r2SCAN gives intermetallic V₅ReFe₄ (space group P4/mmm) (remark: doubtful) a net magnetic moment μ of 0.34 μB/atom.

rVV10 gives BiNTe₂U₂ (space group P4̄m2) a net magnetic moment μ of 0.85 μB/atom.

PBEsol predicts that MnPt7 (space group Cmmm) (-1.5% biaxial strain in the (001) plane) has a net magnetic moment μ of 0.53 μB/atom.

HSE06 gives magnesium manganese arsenide (Mg₆MnAs₂) (space group P6̄2m) (uniaxial ε_[0001] = +1.5%, ε⊥ = 0) a net magnetic moment μ of 0.47 μB/atom.

r²SCAN-L gives iron boride (Fe₃B₂) (space group P4/mbm) (under 6 GPa pressure) a net magnetic moment μ of 1.17 μB/atom.

LDA predicts that intermetallic Mn₂Ir₃Zn (space group P4/mmm) (same cell size and shape as W₂Ir₃Zn) has a net magnetic moment μ of 0.31 μB/atom.

PBEsol+U+SOC predicts that CmS₂ (space group Fm3̄m) has a net magnetic moment μ of 1.98 μB/atom.

MS-B86bl gives intermetallic MnPd₂Li (space group Fm3̄m) a net magnetic moment μ of 1.16 μB/atom.